First-principles data

DFT (r2SCAN) gives Ge₃Si₅ (Cm, no. 8) a computed minimum vertical band gap of 1.125 eV.
AM05 predicts that GeSiO4 (Pnc2) (on the lattice of SnSiO4) has a computed minimum vertical band gap of 1.442 eV.